Simulation summary

Calculations on W₂NiB₂ (#71) with r2SCAN meta-GGA yield an intensity reflection coefficient at 450 nm of 49 %, an intensity reflection coefficient at 550 nm of 54 %, an intensity reflection coefficient at 633 nm of 52 % and an intensity reflection coefficient at 650 nm of 52 %. Calculations on BiIrO4 (C2/c) with HSE06 hybrid DFT yield a computed bandgap of 0.41 eV. Calculations on Sr₂Ca₂CuCo₃O₁₂ (#6) with r2SCAN+U yield a Sr 4d partial density of states at the Fermi level per eV per Sr atom of 0.010, a Ca 3d partial density of states at the Fermi level per eV per Ca atom of 0.012, a Cu 3d partial density of states at the Fermi level per eV per Cu atom of 0.47, a Co 3d partial density of states at the Fermi level per eV per Co atom of 0.13 and an O 2p partial density of states at the Fermi level per eV per O atom of 0.27. Calculations on Sc4Rh3Ga (P4/mmm) with r2SCAN meta-GGA yield a closest Sc–Rh contact distance of 2.77 angstrom and a closest Sc–Ga contact distance of 2.88 angstrom. With r2SCAN meta-GGA, we obtain for Y₃RuO₇ (#38) a mean Y Bader volume of 12.4 Å^3, a mean Ru Bader volume of 9.7 Å^3 and a mean O Bader volume of 13.3 Å^3. With r2SCAN meta-GGA, we obtain for lead(II) sulfite (#62) a Pb 6s electron count per atom (filled states) of 1.9, a DOS-weighted average of E − E_VBM over occupied Pb 6s states of -5.67 eV, a Pb 6p electron count per atom (filled states) of 0.9, a DOS-weighted average of E − E_VBM over occupied Pb 6p states of -3.82 eV, a S 3p electron count per atom (filled states) of 2.1 and a DOS-weighted average of E − E_VBM over occupied S 3p states of -5.44 eV. Calculations on Ac₂FeN₃ (#71) with r2SCAN meta-GGA yield a Fe 3d electron count per atom (filled states) of 6.2, a DOS-weighted average of E − E_VBM over occupied Fe 3d states of -3.07 eV, an Ac 6d electron count per atom (filled states) of 1.4, a DOS-weighted average of E − E_VBM over occupied Ac 6d states of -2.25 eV, an Ac 5f electron count per atom (filled states) of 0.4 and a DOS-weighted average of E − E_VBM over occupied Ac 5f states of -2.09 eV. With r2SCAN meta-GGA, we obtain for Mg₄In₇Sn (#2) (remark: metallic, and in good metals electrons carry most of the heat) a bulk modulus divided by modulus of rigidity of 3.95, a longitudinal elastic wave velocity (vl) of 3.23 km/s, a shear wave velocity of 1.41 km/s, an average elastic wave velocity vm of 1.59 km/s, a Debye temp. of 164 K and a theoretical minimum κL of 0.40 W/m·K. Calculations on Ag₃NbO₄ (#31) with r2SCAN meta-GGA yield a mean Ag Bader volume of 19.2 Å^3, a mean Nb Bader volume of 11.7 Å^3 and a mean O Bader volume of 15.3 Å^3. Calculations on HfTiC (#59) with r2SCAN meta-GGA yield a magnitude of the Ti quadrupole coupling constant of 30.8 MHz, a highest ν_NQR(Ti) of 6.58 MHz, a Vzz at the C nucleus of -0.44 ×10²¹ V/m² and a quadrupole asymmetry parameter for carbon of 0.27. Calculations on Mg₂AsH (#11) with r2SCAN meta-GGA yield a magnitude of the H quadrupole coupling constant of 0.075 MHz and a highest ν_NQR(H) of 0.057 MHz. With r2SCAN meta-GGA, we obtain for SrMg₅Pt₂ (#71) an unscreened Drude plasma energy of 5.13 eV, a smallest principal value of unscreened ħω_p of 4.97 eV, a ħω of the lowest plasmon of 8.73 eV, a Q_LSP (−ε′/ε″) at 633 nm of 1.1, a fraction of incident sunlight absorbed by an opaque specimen of 27 % and a daylight transmittance of a 10 nm film of 37 %. With r2SCAN+rVV10, we obtain for KNa₃Ag₂Sb₂ (#6) a CBM effective mass of 0.31 m0. With r2SCAN meta-GGA, we obtain for BaMgZn₂In₂ (#164) a product of resistivity and electron mean free path along the least favourable axis of 21.5 ×10⁻¹⁶ Ω m². Calculations on LiBiMgF₆ (#163) with HSE06 hybrid DFT yield a computed smallest direct gap of 6.73 eV, a bandgap calculated with spin–orbit coupling (SOC) of 5.51 eV and a computed smallest direct gap including spin–orbit coupling (SOC) of 5.51 eV. Calculations on Cs3AmO2Cl4 (C2/c) with r2SCAN+rVV10 yield a formation energy of -2.35 eV per atom.